With PBEsol, we obtain for CuMgO₂ in Cmme (+1.5% uniaxial strain along [010]) a N(E) within ~0.2 eV of E<sub>F</sub> of 0.256 states/eV per atom, an energy relative to the unstrained structure of 1.378 meV atom⁻¹ and a uniaxial stress (tension positive) of 3.043 GPa.
With PBEsol, we obtain for In<sub>2</sub>KNaSi<sub>2</sub> in P4mm (remark: doubtful) a N(E) within ~0.2 eV of E<sub>F</sub> of 0.176 states/eV per atom.
With r2SCAN, we obtain for CuIr<sub>2</sub>Rh in Pmm2 a N(E) within ~0.2 eV of E<sub>F</sub> of 0.994 states/eV per atom, a mean magnitude of the group velocity on the Fermi surface of 3.569 10⁵ m/s, a Drude plasma energy ħω_p averaged over directions of 5.835 eV and a ρ × λ (directional average) of 7.075 10⁻¹⁶ Ω m².
With SCAN, we obtain for InLa<sub>2</sub>Sn in P4/mmm a N(E) within ~0.2 eV of E<sub>F</sub> of 0.768 states/eV per atom and a mean magnitude of the group velocity on the Fermi surface of 3.349 10⁵ m/s.
With r2SCAN, we obtain for CCdHfSc<sub>2</sub> in P4/mmm (at the lattice parameters of Sc<sub>2</sub>HfInC) a N(E) within ~0.2 eV of E<sub>F</sub> of 0.460 states/eV per atom.
With HISS+SOC, we obtain for Si3Al5 in Cmmm (remark: doubtful) a N(E) within ~0.2 eV of E<sub>F</sub> of 0.298 states/eV per atom.
With vdW-DF3-opt2, we obtain for CaCu2Sn in P4/mmm (on the lattice of CaPd2Sn) a N(E) within ~0.2 eV of E<sub>F</sub> of 0.445 states/eV per atom and a mean magnitude of the group velocity on the Fermi surface of 7.612 10⁵ m/s.
Calculations on Au<sub>2</sub>NiSc<sub>3</sub> in P4/mmm with LDA yield a N(E) within ~0.2 eV of E<sub>F</sub> of 0.816 states/eV per atom.
With r2SCAN+SOC, we obtain for Cu<sub>2</sub>S<sub>3</sub>Sn in Imm2 (P = 3 GPa) a N(E) within ~0.2 eV of E<sub>F</sub> of 0.034 states/eV per atom.
Calculations on GeRuTi in P6<sub>3</sub>/mmc with r2SCAN+D3(BJ)+SOC (remark: doubtful) yield a N(E) within ~0.2 eV of E<sub>F</sub> of 0.567 states/eV per atom.
Calculations on Ti2Zn in P-62m (on the lattice of Ti2Al) with HSEsol yield a N(E) within ~0.2 eV of E<sub>F</sub> of 0.897 states/eV per atom.
Calculations on OSc<sub>3</sub> in P6<sub>3</sub>/mcm with LDA (remark: doubtful: the average over energy may be far from the value at the Fermi level itself, and can even change the other way) yield a N(E) within ~0.2 eV of E<sub>F</sub> of 1.074 states/eV per atom.
With r2SCAN, we obtain for C<sub>4</sub>HfMoSi<sub>2</sub> in P3m1 (under biaxial strain of +2% in the (0001) plane, other dimensions fixed) (remark: doubtful: the average over energy may be far from the value at the Fermi level itself, and can even change the other way) a N(E) within ~0.2 eV of E<sub>F</sub> of 0.325 states/eV per atom.
Calculations on In2AuBi3 in Cm with HSE12s+SOC yield a N(E) within ~0.2 eV of E<sub>F</sub> of 0.432 states/eV per atom.
With r2SCAN, we obtain for AlCuPt<sub>2</sub> in I4/mmm a N(E) within ~0.2 eV of E<sub>F</sub> of 0.229 states/eV per atom, a mean magnitude of the group velocity on the Fermi surface of 10.08 10⁵ m/s, a Drude plasma energy ħω_p averaged over directions of 6.947 eV, a basal-plane Drude plasma energy ħω_p of 6.001 eV, an unscreened plasma frequency along c of 8.529 eV and a ρ × λ (directional average) of 10.96 10⁻¹⁶ Ω m².
With r2SCAN, we obtain for SeTi in P6<sub>3</sub>/mmc a N(E) within ~0.2 eV of E<sub>F</sub> of 0.624 states/eV per atom and a mean magnitude of the group velocity on the Fermi surface of 2.374 10⁵ m/s.
With HSE06, we obtain for LaMn<sub>2</sub>O<sub>6</sub> in P-31m a N(E) within ~0.2 eV of E<sub>F</sub> of 0.393 states/eV per atom, a near-E<sub>F</sub> spin polarization of 100 % and a maximum atom-resolved spin moment of 2.460 Bohr magnetons.
With r2SCAN, we obtain for Al<sub>3</sub>InN<sub>2</sub>P<sub>2</sub> in P3m1 a N(E) within ~0.2 eV of E<sub>F</sub> of 0.074 states/eV per atom.
With PBEsol, we obtain for AlMn<sub>3</sub>Si<sub>2</sub> in Cmmm (at the lattice parameters of Mn<sub>3</sub>Ga<sub>2</sub>Al) a N(E) within ~0.2 eV of E<sub>F</sub> of 0.597 states/eV per atom, a near-E<sub>F</sub> spin polarization of -40.24 % and a maximum atom-resolved spin moment of 2.074 Bohr magnetons.
With LDA, we obtain for CoO<sub>2</sub>Pd delafossite (under biaxial strain of +2.4% in the (0001) plane) a N(E) within ~0.2 eV of E<sub>F</sub> of 0.166 states/eV per atom, a mean magnitude of the group velocity on the Fermi surface of 5.188 10⁵ m/s, an energy relative to the unstrained structure of 13.34 meV atom⁻¹ and a mean in-plane normal stress in the tension-positive convention of 8.995 GPa.
Calculations on Au<sub>2</sub>BaGa in R-3m (at the lattice parameters of BaCu<sub>2</sub>Ga) with LDA yield a N(E) within ~0.2 eV of E<sub>F</sub> of 0.466 states/eV per atom and a mean magnitude of the group velocity on the Fermi surface of 7.025 10⁵ m/s.
Calculations on Bi<sub>3</sub>GaHf<sub>2</sub> in P-4m2 (under biaxial strain of -1.5% in the (001) plane) with PBEsol yield a N(E) within ~0.2 eV of E<sub>F</sub> of 0.426 states/eV per atom, an energy relative to the unstrained structure of 5.920 meV atom⁻¹ and a mean in-plane normal stress in the tension-positive convention of -2.788 GPa.
With PBEsol, we obtain for SiSrZn in P6<sub>3</sub>/mmc (at the lattice parameters of BaZnSi) a N(E) within ~0.2 eV of E<sub>F</sub> of 0.336 states/eV per atom.
Calculations on Ag<sub>2</sub>AsBa<sub>2</sub>Bi in P-6m2 with HSE06 yield a N(E) within ~0.2 eV of E<sub>F</sub> of 0.009 states/eV per atom, an isotropic shear modulus μ (Hill approximation) of 26.48 GPa, an E<sub>Hill</sub> of 65.42 GPa, an elastic stiffness constant C<sub>11</sub> of 95.12 GPa, an elastic stiffness constant C<sub>12</sub> of 33.86 GPa and an elastic stiffness constant C<sub>13</sub> of 19.65 GPa.